Relaxed structures from a DFT study of Ge substituting for Al at the (112)[1-10] symmetric tilt grain boundary in θ-CuAl2

They can include metastable forms and reference structures, such as a clean host or a free molecule. Learned potentials proposed many of the starting structures, and made any amorphous part.

A periodic cell (Al91Cu46Ge), relaxed in r2SCAN with the first 26 atoms held:
138
Lattice="8.4873 4.8752 0 0 9.7504 0 0 0 24.1337" pbc="T T T"
Cu 2.206 10.492 0.028
Al 5.259 6.214 0.235
Cu 5.397 8.657 0.212
Al 5.373 11.349 0.301
Al 1.018 3.475 0.866
Al 1.043 8.431 1.056
Cu 7.33 7.245 1.544
Cu 3.241 7.186 1.645
Cu 7.439 12.091 1.563
Cu 3.236 2.311 1.651
Al 3.938 4.649 1.85
Al 6.684 4.675 1.794
Al 3.839 9.618 1.832
Al 6.823 9.653 1.849
Cu 1.075 7.252 22.241
Cu 5.279 7.357 22.188
Al 4.603 9.841 22.171
Cu 5.276 12.266 22.185
Cu 1.073 2.346 22.286
Al 7.438 8.477 22.813
Al 7.352 13.242 23.09
Al 3.236 3.047 23.456
Al 3.141 7.976 23.458
Al 8.261 5.855 23.911
Al 8.46 10.733 23.936
Cu 2.489 5.522 24.067
Al 1.088 1.109 2.408
Al 1.132 5.879 2.394
Al 5.324 7.293 3.087
Al 5.346 12.123 3.075
Cu 7.455 6.037 3.741
Al 2.424 3.532 3.826
Cu 3.234 6.001 3.817
Al 2.442 8.404 3.826
Al 8.253 8.424 3.783
Cu 3.224 10.893 3.834
Cu 7.49 10.925 3.797
Al 8.255 13.325 3.767
Al 5.353 4.729 4.454
Al 5.352 9.608 4.468
Al 1.097 1.223 5.219
Al 1.117 6.082 5.22
Cu 7.477 4.84 5.844
Al 3.995 2.373 5.906
Cu 3.229 4.804 5.907
Al 4.005 7.248 5.895
Al 6.723 7.274 5.863
Cu 3.232 9.69 5.903
Cu 7.472 9.708 5.863
Al 6.701 12.155 5.867
Al 1.102 3.561 6.535
Al 1.111 8.433 6.494
Al 5.354 4.898 7.267
Al 5.36 9.782 7.306
Al 8.271 6.114 7.944
Cu 7.49 8.516 7.95
Al 8.296 11.014 7.912
Cu 7.489 13.385 7.939
Cu 3.219 3.614 7.999
Al 2.458 6.067 7.994
Cu 3.246 8.477 7.982
Al 2.444 10.942 7.992
Al 5.36 7.233 8.608
Al 5.353 12.13 8.624
Al 1.086 3.704 9.349
Al 1.12 8.58 9.259
Al 6.616 4.95 9.791
Al 6.79 9.897 9.844
Al 3.982 9.713 9.997
Cu 3.21 2.357 10.124
Al 3.827 4.798 10.103
Cu 3.223 7.266 10.123
Cu 7.414 7.342 10.153
Cu 7.425 12.292 10.22
Al 1.054 6.125 10.82
Al 1.146 1.497 11.127
Al 5.371 6.613 11.41
Al 5.267 11.627 11.387
Ge 0.337 8.894 11.725
Al 8.415 8.763 11.887
Cu 5.9 9.113 11.937
Cu 6.42 4.14 12.129
Cu 3.109 5.991 12.304
Al 3.29 8.431 12.298
Al 3.117 3.301 12.377
Al 7.421 11.113 13.01
Al 7.429 6.205 13.217
Cu 1.139 7.427 13.527
Cu 1.048 2.547 13.623
Cu 5.254 7.463 13.719
Cu 5.253 12.346 13.713
Al 1.591 5.006 13.859
Al 4.698 5.024 13.873
Al 1.865 9.982 13.892
Al 4.586 10 13.918
Al 7.347 8.751 14.497
Al 7.384 13.512 14.517
Al 3.147 7.343 15.111
Al 3.141 2.521 15.158
Al 0.231 1.311 15.837
Al 0.236 6.217 15.849
Cu 1.031 8.595 15.784
Cu 1 3.724 15.851
Cu 5.244 3.751 15.908
Al 6.035 6.235 15.911
Cu 5.242 8.634 15.892
Al 6.063 11.111 15.906
Al 3.126 5.048 16.523
Al 3.13 9.9 16.53
Al 7.369 8.541 17.3
Al 7.381 13.412 17.298
Al 1.777 2.476 17.934
Cu 1.014 4.917 17.934
Al 1.769 7.357 17.918
Cu 1.006 9.79 17.904
Cu 5.247 4.945 17.979
Al 4.476 7.387 17.973
Cu 5.253 9.83 17.979
Al 4.477 12.262 17.975
Al 7.38 6.195 18.59
Al 7.384 11.068 18.602
Al 3.131 4.856 19.371
Al 3.123 9.729 19.356
Cu 1.003 1.235 20.012
Al 0.202 3.615 19.993
Cu 1.005 6.118 20.013
Al 0.217 8.501 19.995
Al 6.038 3.684 20.054
Cu 5.257 6.155 20.054
Al 6.026 8.569 20.066
Cu 5.255 11.015 20.07
Al 3.124 2.502 20.692
Al 3.13 7.395 20.685
Al 7.383 5.94 21.377
Al 7.395 10.928 21.4
Al 1.727 4.749 21.909
Al 1.755 9.657 21.922
Al 4.542 4.928 22.079

A periodic cell (Al91Cu46Ge), relaxed in r2SCAN with the first 26 atoms held:
138
Lattice="8.4873 4.8752 0 0 9.7504 0 0 0 24.1337" pbc="T T T"
Cu 2.206 10.492 0.028
Al 5.259 6.214 0.235
Cu 5.397 8.657 0.212
Al 5.373 11.349 0.301
Al 1.018 3.475 0.866
Al 1.043 8.431 1.056
Cu 7.33 7.245 1.544
Cu 3.241 7.186 1.645
Cu 7.439 12.091 1.563
Cu 3.236 2.311 1.651
Al 3.938 4.649 1.85
Al 6.684 4.675 1.794
Al 3.839 9.618 1.832
Al 6.823 9.653 1.849
Cu 1.075 7.252 22.241
Cu 5.279 7.357 22.188
Al 4.603 9.841 22.171
Cu 5.276 12.266 22.185
Cu 1.073 2.346 22.286
Al 7.438 8.477 22.813
Al 7.352 13.242 23.09
Al 3.236 3.047 23.456
Al 3.141 7.976 23.458
Al 8.261 5.855 23.911
Al 8.46 10.733 23.936
Cu 2.489 5.522 24.067
Al 1.084 1.108 2.404
Al 1.13 5.878 2.393
Al 5.321 7.285 3.086
Al 5.347 12.119 3.074
Cu 7.452 6.032 3.742
Al 2.421 3.528 3.819
Cu 3.228 5.997 3.816
Al 2.437 8.398 3.825
Al 8.25 8.419 3.777
Cu 3.217 10.886 3.833
Cu 7.492 10.921 3.796
Al 8.254 13.319 3.766
Al 5.353 4.726 4.457
Al 5.347 9.604 4.455
Al 1.094 1.207 5.213
Al 1.115 6.079 5.221
Cu 7.473 4.825 5.843
Al 3.998 2.363 5.891
Cu 3.238 4.788 5.896
Al 4.005 7.242 5.889
Al 6.707 7.262 5.856
Cu 3.224 9.674 5.901
Cu 7.462 9.692 5.854
Al 6.69 12.153 5.855
Al 1.101 3.553 6.512
Al 1.101 8.414 6.529
Al 5.366 4.892 7.3
Al 5.338 9.756 7.289
Al 8.264 6.116 7.908
Cu 7.476 8.486 7.942
Al 8.25 10.988 7.879
Cu 3.237 3.594 7.991
Al 2.49 6.041 7.956
Cu 3.213 8.463 7.989
Al 2.46 10.94 7.968
Cu 7.486 13.379 7.95
Al 5.35 7.223 8.638
Al 5.372 12.109 8.615
Al 1.095 3.554 9.277
Al 1.091 8.805 9.314
Al 6.645 9.846 9.783
Al 6.785 4.98 9.883
Cu 3.218 2.341 10.121
Al 4.002 4.736 10.056
Cu 3.189 7.25 10.118
Al 3.876 9.68 10.061
Cu 7.409 7.399 10.238
Cu 7.437 12.248 10.228
Ge 1.036 6.017 10.361
Al 1.15 1.425 11.123
Al 5.297 6.654 11.418
Al 5.266 11.571 11.402
Al 0.087 4.01 11.864
Al 0.242 8.767 11.871
Cu 6.061 9.12 12.016
Cu 6.283 4.136 12.102
Cu 2.95 5.873 12.139
Al 3.117 3.276 12.371
Al 3.215 8.342 12.365
Al 7.465 11.208 13.017
Al 7.45 6.241 13.062
Cu 1.046 2.578 13.638
Cu 1.15 7.428 13.684
Cu 5.282 7.488 13.736
Cu 5.234 12.358 13.726
Al 4.608 5.078 13.861
Al 1.813 9.986 13.871
Al 4.556 9.999 13.896
Al 1.709 5.024 13.981
Al 7.375 8.767 14.469
Al 7.392 13.598 14.486
Al 3.138 2.534 15.146
Al 3.178 7.384 15.194
Al 0.229 1.331 15.845
Cu 1.03 8.631 15.836
Cu 0.992 3.721 15.877
Cu 5.257 3.776 15.892
Al 0.224 6.238 15.873
Al 6.036 6.249 15.892
Cu 5.264 8.666 15.895
Al 6.051 11.13 15.886
Al 3.136 5.045 16.537
Al 3.139 9.935 16.541
Al 7.372 8.554 17.302
Al 7.381 13.43 17.294
Al 1.786 2.488 17.945
Cu 1.018 4.936 17.939
Al 1.781 7.375 17.945
Cu 1.01 9.808 17.927
Cu 5.253 4.959 17.97
Al 4.492 7.405 17.968
Cu 5.261 9.848 17.982
Al 4.486 12.275 17.968
Al 7.381 6.209 18.595
Al 7.386 11.085 18.602
Al 3.136 4.859 19.377
Al 3.131 9.743 19.363
Cu 1.003 1.246 20.02
Al 0.201 3.624 19.994
Cu 1.005 6.124 20.018
Al 0.214 8.509 20.005
Al 6.037 3.692 20.052
Cu 5.258 6.161 20.052
Al 6.029 8.577 20.069
Cu 5.26 11.024 20.073
Al 3.128 2.51 20.693
Al 3.132 7.402 20.686
Al 7.38 5.941 21.379
Al 7.395 10.925 21.405
Al 1.727 4.749 21.911
Al 1.756 9.658 21.925
Al 4.54 4.93 22.078

A periodic cell (Al91Cu46Ge), relaxed in r2SCAN with the first 26 atoms held:
138
Lattice="8.4873 4.8752 0 0 9.7504 0 0 0 24.1337" pbc="T T T"
Cu 2.206 10.492 0.028
Al 5.259 6.214 0.235
Cu 5.397 8.657 0.212
Al 5.373 11.349 0.301
Al 1.018 3.475 0.866
Al 1.043 8.431 1.056
Cu 7.33 7.245 1.544
Cu 3.241 7.186 1.645
Cu 7.439 12.091 1.563
Cu 3.236 2.311 1.651
Al 3.938 4.649 1.85
Al 6.684 4.675 1.794
Al 3.839 9.618 1.832
Al 6.823 9.653 1.849
Cu 1.075 7.252 22.241
Cu 5.279 7.357 22.188
Al 4.603 9.841 22.171
Cu 5.276 12.266 22.185
Cu 1.073 2.346 22.286
Al 7.438 8.477 22.813
Al 7.352 13.242 23.09
Al 3.236 3.047 23.456
Al 3.141 7.976 23.458
Al 8.261 5.855 23.911
Al 8.46 10.733 23.936
Cu 2.489 5.522 24.067
Al 1.086 1.108 2.408
Al 1.129 5.882 2.396
Al 5.322 7.293 3.086
Al 5.344 12.125 3.077
Cu 7.449 6.04 3.742
Al 2.419 3.534 3.826
Cu 3.229 6.005 3.815
Al 2.44 8.406 3.83
Al 8.248 8.426 3.786
Cu 3.219 10.892 3.837
Cu 7.489 10.927 3.798
Al 8.255 13.327 3.768
Al 5.348 4.732 4.461
Al 5.348 9.61 4.468
Al 1.092 1.223 5.217
Al 1.113 6.095 5.225
Cu 7.471 4.843 5.842
Al 3.993 2.38 5.9
Cu 3.226 4.809 5.906
Al 3.99 7.252 5.909
Al 6.701 7.276 5.863
Cu 3.226 9.692 5.912
Cu 7.466 9.712 5.867
Al 6.698 12.16 5.862
Al 1.099 3.566 6.525
Al 1.098 8.438 6.517
Al 5.352 4.917 7.291
Al 5.349 9.777 7.303
Al 8.267 6.127 7.925
Cu 7.476 8.508 7.948
Al 8.274 11.01 7.922
Cu 7.47 13.39 7.938
Cu 3.23 3.622 8.004
Al 2.453 6.07 7.988
Cu 3.22 8.489 8.004
Al 2.444 10.956 7.987
Al 5.35 7.243 8.636
Al 5.354 12.123 8.612
Al 1.092 3.684 9.31
Al 1.078 8.685 9.287
Al 6.725 4.963 9.844
Al 6.744 9.866 9.844
Al 3.941 9.713 10.023
Cu 3.214 2.363 10.122
Al 3.88 4.794 10.108
Cu 3.201 7.263 10.123
Cu 7.415 7.37 10.186
Cu 7.403 12.269 10.21
Al 1.044 6.127 10.67
Al 1.122 1.375 10.983
Al 5.358 6.633 11.393
Al 5.261 11.579 11.392
Al 0.095 3.896 11.844
Al 0.219 8.765 11.827
Cu 6.118 9.093 12.05
Cu 6.28 4.137 12.089
Cu 3.077 6.033 12.289
Ge 3.283 8.498 12.323
Al 3.119 3.284 12.364
Al 7.498 11.17 12.905
Al 7.456 6.218 13.094
Cu 1.061 2.544 13.631
Cu 1.157 7.394 13.626
Cu 5.248 7.445 13.719
Cu 5.258 12.328 13.715
Al 1.771 9.956 13.844
Al 1.678 4.986 13.921
Al 4.642 5.018 13.895
Al 4.605 9.993 13.931
Al 7.367 8.76 14.458
Al 7.404 13.537 14.467
Al 3.146 2.501 15.131
Al 3.17 7.321 15.231
Al 0.221 1.314 15.838
Cu 1.042 8.6 15.803
Cu 1 3.704 15.861
Cu 5.269 3.74 15.899
Al 0.246 6.207 15.856
Al 6.041 6.226 15.9
Cu 5.261 8.635 15.888
Al 6.083 11.112 15.916
Al 3.142 9.907 16.516
Al 3.139 4.991 16.552
Al 7.373 8.536 17.291
Al 7.395 13.41 17.285
Al 1.786 2.471 17.937
Cu 1.015 4.914 17.936
Al 1.781 7.353 17.935
Cu 1.02 9.788 17.906
Cu 5.262 4.939 17.976
Al 4.495 7.384 17.973
Cu 5.257 9.827 17.979
Al 4.488 12.259 17.974
Al 7.387 6.191 18.587
Al 7.388 11.064 18.598
Al 3.139 4.851 19.378
Al 3.131 9.731 19.356
Cu 1.006 1.234 20.01
Al 0.204 3.612 19.992
Cu 1.008 6.115 20.014
Al 0.222 8.501 19.995
Al 6.044 3.682 20.053
Cu 5.263 6.152 20.054
Al 6.03 8.569 20.069
Cu 5.263 11.015 20.072
Al 3.127 2.501 20.691
Al 3.133 7.393 20.684
Al 7.386 5.937 21.376
Al 7.397 10.924 21.401
Al 1.727 4.747 21.911
Al 1.757 9.656 21.922
Al 4.545 4.928 22.078

A periodic cell (Al91Cu46Ge), relaxed in r2SCAN with the first 26 atoms held:
138
Lattice="8.4873 4.8752 0 0 9.7504 0 0 0 24.1337" pbc="T T T"
Cu 2.206 10.492 0.028
Al 5.259 6.214 0.235
Cu 5.397 8.657 0.212
Al 5.373 11.349 0.301
Al 1.018 3.475 0.866
Al 1.043 8.431 1.056
Cu 7.33 7.245 1.544
Cu 3.241 7.186 1.645
Cu 7.439 12.091 1.563
Cu 3.236 2.311 1.651
Al 3.938 4.649 1.85
Al 6.684 4.675 1.794
Al 3.839 9.618 1.832
Al 6.823 9.653 1.849
Cu 1.075 7.252 22.241
Cu 5.279 7.357 22.188
Al 4.603 9.841 22.171
Cu 5.276 12.266 22.185
Cu 1.073 2.346 22.286
Al 7.438 8.477 22.813
Al 7.352 13.242 23.09
Al 3.236 3.047 23.456
Al 3.141 7.976 23.458
Al 8.261 5.855 23.911
Al 8.46 10.733 23.936
Cu 2.489 5.522 24.067
Al 1.089 1.107 2.408
Al 1.131 5.88 2.396
Al 5.322 7.29 3.086
Al 5.346 12.127 3.075
Cu 7.453 6.039 3.74
Al 2.426 3.535 3.826
Cu 3.23 6.001 3.815
Al 2.44 8.405 3.831
Al 8.254 8.426 3.781
Cu 3.222 10.893 3.837
Cu 7.493 10.928 3.795
Al 8.257 13.327 3.767
Al 5.35 4.731 4.458
Al 5.354 9.61 4.458
Al 1.094 1.223 5.216
Al 1.117 6.095 5.23
Cu 7.477 4.84 5.841
Al 3.998 2.375 5.904
Cu 3.226 4.808 5.913
Al 3.992 7.25 5.903
Al 6.707 7.274 5.857
Cu 3.226 9.691 5.912
Cu 7.478 9.711 5.861
Al 6.706 12.157 5.864
Al 1.094 3.565 6.529
Al 1.101 8.436 6.523
Al 5.357 4.892 7.279
Al 5.357 9.786 7.27
Al 8.258 6.125 7.934
Cu 7.473 13.387 7.944
Cu 3.218 3.608 8.005
Al 2.436 6.063 7.992
Cu 3.229 8.483 7.998
Cu 7.463 8.512 7.953
Al 2.43 10.945 7.985
Al 8.244 10.996 7.957
Al 5.359 7.203 8.601
Al 5.362 12.144 8.601
Al 1.081 3.698 9.32
Al 1.065 8.652 9.292
Al 6.61 9.835 9.83
Al 6.741 4.963 9.864
Cu 3.187 2.37 10.13
Al 3.904 4.78 10.096
Cu 3.212 7.235 10.107
Ge 3.874 9.72 10.07
Cu 7.396 7.388 10.186
Cu 7.379 12.239 10.228
Al 1.053 6.157 10.734
Al 1.089 1.39 11.016
Al 5.351 6.658 11.396
Al 5.235 11.582 11.414
Al 0.085 3.91 11.849
Al 0.225 8.763 11.833
Cu 6.286 4.141 12.109
Cu 6.136 9.092 12.118
Cu 3.098 5.995 12.28
Al 3.231 8.446 12.287
Al 3.113 3.289 12.377
Al 7.487 11.175 12.916
Al 7.446 6.216 13.112
Cu 1.052 2.545 13.636
Cu 1.173 7.396 13.609
Cu 5.231 7.444 13.72
Cu 5.253 12.331 13.73
Al 1.682 4.99 13.928
Al 4.644 5.019 13.907
Al 1.807 9.966 13.867
Al 4.556 9.992 13.924
Al 7.362 8.758 14.469
Al 7.4 13.528 14.474
Al 3.141 2.511 15.152
Al 3.163 7.336 15.179
Al 0.23 1.309 15.836
Cu 1.033 8.596 15.807
Cu 0.992 3.708 15.865
Cu 5.264 3.744 15.91
Al 0.232 6.21 15.852
Al 6.045 6.23 15.905
Cu 5.252 8.632 15.888
Al 6.06 11.104 15.905
Al 3.133 5.016 16.543
Al 3.135 9.904 16.53
Al 7.365 8.539 17.294
Al 7.391 13.411 17.288
Al 1.781 2.473 17.938
Cu 1.011 4.917 17.936
Al 1.774 7.353 17.93
Cu 1.013 9.789 17.911
Cu 5.257 4.942 17.977
Al 4.486 7.385 17.974
Cu 5.253 9.827 17.981
Al 4.483 12.258 17.976
Al 7.383 6.194 18.589
Al 7.384 11.066 18.598
Al 3.134 4.854 19.374
Al 3.128 9.73 19.358
Cu 1.004 1.234 20.013
Al 0.203 3.614 19.995
Cu 1.004 6.115 20.015
Al 0.218 8.5 19.997
Al 6.04 3.683 20.056
Cu 5.26 6.152 20.055
Al 6.029 8.567 20.067
Cu 5.259 11.014 20.073
Al 3.126 2.501 20.69
Al 3.132 7.392 20.686
Al 7.385 5.939 21.377
Al 7.396 10.927 21.402
Al 1.726 4.748 21.911
Al 1.756 9.656 21.923
Al 4.543 4.928 22.079

A periodic cell (Al91Cu46Ge), relaxed in r2SCAN with the first 26 atoms held:
138
Lattice="8.4873 4.8752 0 0 9.7504 0 0 0 24.1337" pbc="T T T"
Cu 2.206 10.492 0.028
Al 5.259 6.214 0.235
Cu 5.397 8.657 0.212
Al 5.373 11.349 0.301
Al 1.018 3.475 0.866
Al 1.043 8.431 1.056
Cu 7.33 7.245 1.544
Cu 3.241 7.186 1.645
Cu 7.439 12.091 1.563
Cu 3.236 2.311 1.651
Al 3.938 4.649 1.85
Al 6.684 4.675 1.794
Al 3.839 9.618 1.832
Al 6.823 9.653 1.849
Cu 1.075 7.252 22.241
Cu 5.279 7.357 22.188
Al 4.603 9.841 22.171
Cu 5.276 12.266 22.185
Cu 1.073 2.346 22.286
Al 7.438 8.477 22.813
Al 7.352 13.242 23.09
Al 3.236 3.047 23.456
Al 3.141 7.976 23.458
Al 8.261 5.855 23.911
Al 8.46 10.733 23.936
Cu 2.489 5.522 24.067
Al 1.082 1.109 2.408
Al 1.127 5.881 2.393
Al 5.32 7.295 3.088
Al 5.34 12.127 3.075
Cu 7.446 6.04 3.744
Al 2.416 3.535 3.823
Cu 3.225 6.005 3.814
Al 2.433 8.407 3.824
Al 8.244 8.427 3.787
Cu 3.213 10.895 3.835
Cu 7.483 10.931 3.794
Al 8.249 13.329 3.771
Al 5.343 4.732 4.459
Al 5.339 9.613 4.465
Al 1.084 1.226 5.219
Al 1.106 6.098 5.22
Cu 7.464 4.846 5.848
Al 3.985 2.377 5.902
Cu 3.216 4.809 5.904
Al 3.982 7.253 5.899
Al 6.695 7.279 5.857
Cu 3.212 9.694 5.905
Cu 7.456 9.72 5.859
Al 6.691 12.165 5.864
Al 1.085 3.568 6.525
Al 1.087 8.44 6.521
Al 5.342 4.901 7.28
Al 5.332 9.784 7.301
Al 8.247 6.132 7.939
Cu 7.46 8.523 7.935
Al 8.267 11.019 7.917
Cu 7.462 13.393 7.95
Cu 3.209 3.619 7.993
Al 2.439 6.069 7.987
Cu 3.208 8.483 7.988
Al 2.429 10.95 7.991
Al 5.327 7.235 8.601
Al 5.34 12.128 8.624
Al 1.066 3.744 9.319
Al 1.079 8.645 9.31
Al 6.742 9.895 9.832
Al 6.699 4.964 9.853
Al 3.931 9.701 10.011
Cu 3.195 2.368 10.116
Al 3.844 4.793 10.093
Cu 3.185 7.261 10.119
Cu 7.361 7.387 10.148
Cu 7.405 12.286 10.239
Al 1.071 1.371 10.848
Al 1.028 6.149 10.802
Al 5.32 6.626 11.389
Al 5.231 11.586 11.395
Al 8.479 8.731 11.863
Al 0.249 8.811 11.869
Cu 5.937 9.092 11.958
Cu 6.303 4.118 12.11
Cu 3.079 5.974 12.297
Al 3.206 8.412 12.301
Al 3.102 3.289 12.361
Al 7.454 11.14 12.919
Al 7.397 6.201 13.127
Cu 1.037 2.506 13.619
Cu 1.149 7.353 13.604
Cu 5.213 7.45 13.708
Cu 5.234 12.318 13.722
Al 1.625 4.948 13.892
Al 4.642 5.006 13.9
Ge 1.946 9.998 13.916
Al 4.607 9.977 13.923
Al 7.357 8.731 14.467
Al 7.38 13.493 14.48
Al 3.157 2.538 15.173
Al 3.172 7.29 15.181
Al 0.21 1.296 15.842
Al 0.247 6.202 15.846
Cu 1.056 8.598 15.777
Cu 0.997 3.687 15.861
Cu 5.274 3.739 15.911
Al 6.027 6.223 15.898
Cu 5.259 8.626 15.891
Al 6.073 11.1 15.904
Al 3.141 5 16.551
Al 3.16 9.901 16.555
Al 7.378 8.531 17.296
Al 7.406 13.408 17.283
Al 1.793 2.464 17.931
Cu 1.021 4.915 17.929
Al 1.785 7.355 17.923
Cu 1.025 9.785 17.902
Cu 5.267 4.938 17.981
Al 4.491 7.38 17.977
Cu 5.274 9.822 17.984
Al 4.491 12.257 17.98
Al 7.394 6.187 18.59
Al 7.398 11.07 18.595
Al 3.144 4.854 19.378
Al 3.138 9.726 19.367
Cu 1.013 1.234 20.01
Al 0.213 3.613 19.993
Cu 1.013 6.112 20.014
Al 0.228 8.499 19.99
Al 6.049 3.681 20.059
Cu 5.271 6.151 20.056
Al 6.039 8.566 20.072
Cu 5.267 11.012 20.073
Al 3.132 2.501 20.692
Al 3.135 7.387 20.689
Al 7.393 5.939 21.375
Al 7.401 10.925 21.399
Al 1.728 4.748 21.913
Al 1.757 9.655 21.923
Al 4.548 4.926 22.079

A periodic cell (Al91Cu46Ge), relaxed in r2SCAN with the first 26 atoms held:
138
Lattice="8.4873 4.8752 0 0 9.7504 0 0 0 24.1337" pbc="T T T"
Cu 2.206 10.492 0.028
Al 5.259 6.214 0.235
Cu 5.397 8.657 0.212
Al 5.373 11.349 0.301
Al 1.018 3.475 0.866
Al 1.043 8.431 1.056
Cu 7.33 7.245 1.544
Cu 3.241 7.186 1.645
Cu 7.439 12.091 1.563
Cu 3.236 2.311 1.651
Al 3.938 4.649 1.85
Al 6.684 4.675 1.794
Al 3.839 9.618 1.832
Al 6.823 9.653 1.849
Cu 1.075 7.252 22.241
Cu 5.279 7.357 22.188
Al 4.603 9.841 22.171
Cu 5.276 12.266 22.185
Cu 1.073 2.346 22.286
Al 7.438 8.477 22.813
Al 7.352 13.242 23.09
Al 3.236 3.047 23.456
Al 3.141 7.976 23.458
Al 8.261 5.855 23.911
Al 8.46 10.733 23.936
Cu 2.489 5.522 24.067
Al 1.085 1.108 2.406
Al 1.131 5.88 2.393
Al 5.323 7.296 3.084
Al 5.345 12.126 3.072
Cu 7.45 6.039 3.742
Al 2.421 3.535 3.825
Cu 3.233 6.003 3.815
Al 2.438 8.406 3.825
Al 8.254 8.427 3.781
Cu 3.219 10.896 3.832
Cu 7.491 10.93 3.795
Al 8.256 13.328 3.767
Al 5.351 4.729 4.456
Al 5.351 9.613 4.461
Al 1.093 1.225 5.215
Al 1.117 6.095 5.217
Cu 7.472 4.843 5.845
Al 3.998 2.379 5.897
Cu 3.232 4.813 5.907
Al 3.994 7.255 5.893
Al 6.712 7.278 5.854
Cu 3.228 9.695 5.899
Cu 7.472 9.714 5.86
Al 6.705 12.158 5.864
Al 1.102 3.567 6.526
Al 1.107 8.437 6.514
Al 5.359 4.888 7.295
Al 5.352 9.797 7.297
Al 8.268 6.127 7.925
Cu 7.478 8.523 7.94
Al 8.294 11.014 7.92
Cu 7.485 13.382 7.935
Cu 3.226 3.617 7.989
Al 2.463 6.077 7.994
Cu 3.233 8.492 7.983
Al 2.444 10.958 7.98
Al 5.356 7.236 8.563
Al 5.362 12.133 8.622
Al 1.094 3.73 9.322
Al 1.105 8.699 9.292
Al 6.758 9.897 9.836
Al 6.754 4.944 9.859
Al 3.949 9.735 10.002
Cu 3.212 2.384 10.116
Al 3.854 4.813 10.086
Cu 3.22 7.294 10.119
Cu 7.44 7.376 10.127
Cu 7.441 12.281 10.226
Al 1.08 6.147 10.77
Al 1.137 1.412 11.025
Ge 5.407 6.605 11.367
Al 5.25 11.62 11.39
Al 0.267 8.8 11.832
Al 8.485 8.778 11.858
Cu 5.97 9.175 12.009
Cu 6.355 4.091 12.148
Cu 3.127 6.008 12.306
Al 3.184 8.466 12.289
Al 3.106 3.301 12.367
Al 7.476 11.176 12.917
Al 7.445 6.174 13.208
Cu 1.037 2.558 13.625
Cu 1.152 7.409 13.618
Cu 5.231 7.439 13.686
Cu 5.234 12.323 13.729
Al 1.619 4.998 13.876
Al 1.793 9.981 13.883
Al 4.524 9.986 13.929
Al 4.609 4.994 13.957
Al 7.337 8.763 14.446
Al 7.393 13.493 14.508
Al 3.164 7.337 15.144
Al 3.128 2.512 15.154
Cu 1.034 8.594 15.818
Al 0.231 1.315 15.856
Cu 0.989 3.718 15.852
Cu 5.26 3.724 15.929
Al 0.234 6.209 15.852
Al 6.045 6.226 15.896
Cu 5.251 8.626 15.88
Al 6.058 11.092 15.902
Al 3.13 5.029 16.538
Al 3.136 9.897 16.533
Al 7.367 8.537 17.284
Al 7.39 13.408 17.306
Al 1.778 2.476 17.936
Cu 1.014 4.915 17.931
Al 1.777 7.352 17.934
Cu 1.013 9.789 17.917
Cu 5.255 4.942 17.981
Al 4.485 7.382 17.967
Cu 5.256 9.821 17.981
Al 4.477 12.251 17.983
Al 7.383 6.196 18.594
Al 7.385 11.061 18.6
Al 3.135 4.854 19.374
Al 3.13 9.728 19.36
Cu 1.005 1.235 20.015
Al 0.204 3.614 19.993
Cu 1.005 6.113 20.014
Al 0.219 8.498 20.002
Al 6.04 3.683 20.059
Cu 5.26 6.152 20.056
Al 6.03 8.564 20.066
Cu 5.26 11.012 20.073
Al 3.127 2.502 20.692
Al 3.131 7.391 20.687
Al 7.384 5.941 21.378
Al 7.396 10.928 21.403
Al 1.728 4.748 21.911
Al 1.756 9.656 21.924
Al 4.544 4.928 22.081
